DFT results

elementary step HCOOH* → HCO* + OH* on Ru(10-15) at an O precoverage of 8.9 nm⁻², cell cross-section 1.35 nm^2 by harmonic transition-state theory on RPBE//rev-vdW-DF2 (remark: the barrier may be too high, as the path starts above the reactants' lowest state; the layer rearranges into a higher form than its reference, and a lower one may exist; the search may have missed a lower arrangement of the layer) → log10 of the forward rate constant in s⁻¹ (200 °C) -3.9, log10 of the forward rate constant in s⁻¹ (300 °C) -1.0, log10 of the forward rate constant in s⁻¹ (400 °C) 1.1
sulfur diffusion along the CSL heterointerface of Ir(111) and O-terminated low-quartz SiO2(0001), 13:4 lattice match, 13.9° rotation, strains of -0.4% and -0.4% in SiO2 by r2SCAN (remark: this method missed its lab check; an idealized interface) → segregation energy from its most stable site in bulk Ir (negative if bound) -3.03 eV
SiCl3 on the Si-terminated (111) surface of NiSi2 precovered with 15.6 Ni/nm², cell cross-section 1.15 nm^2 by rev-vdW-DF2 → net Bader charge on the adsorbate -0.25 e, work function change on adsorption 0.29 eV, highest harmonic wavenumber of the adsorbate 518 cm-1
hexagonal Ta5N6 (space group P6_3/mcm, no. 193), interstitial F (F_i), most stable position, F coordination: 6 N + 2 Ta by r2SCAN (remark: the real crystal is probably full of vacancies, unlike this ideal one; rough, from a coarse k-mesh) → relaxation volume 6.8 Å³